Calculated properties

cubic BaTiO3 (Pm-3m), +1.5% uniaxial strain along [001] by PBEsol → electron effective mass m* 0.57 m0; vs observed: unstrained BaTiO3 (P4mm): electron mass 6.5 m_e
rhombohedral LiAgTa2O6 (R3, #146), biaxial ε_∥ = -1%, (0001) plane by PBE → electron effective mass m* 0.88 m0
w-BN (P63mc), +2.4% uniaxial strain along [1-100] by GLLB-SC → electron effective mass m* 0.43 m0
B1 rubidium hydride, biaxial ε_∥ = -3%, (001) plane by mBJ → electron effective mass m* 0.60 m0
monoclinic ordered Sn0.5Si0.5O2 (C2, #5) by LDA → electron effective mass m* 0.63 m0
hexagonal magnesium sulfide (MgS) (P6_3mc, #186), biaxial ε_∥ = -2%, (0001) plane by PBE+D3(BJ) → electron effective mass m* 0.27 m0
orthorhombic GeSi2O6 (C222, #21), +1% strain applied along the [100] axis by PBE → electron effective mass m* 0.54 m0
orthorhombic AlBN2 (Pmma, #51) by LDA → electron effective mass m* 0.53 m0
Si5GeN8 (Cc), -1.6% uniaxial strain along [100] by PBEsol → electron effective mass m* 0.51 m0
monoclinic ordered Ge0.1875Si0.8125 (Cm, #8), biaxial ε_∥ = +0.8%, (001) plane by GLLB-SC → electron effective mass m* 0.28 m0
monoclinic La2GaAlS6 (C2/m, #12) by SCAN → electron effective mass m* 0.46 m0
triclinic HFeO2 (P-1, #2) by PBEsol → electron effective mass m* 4.73 m0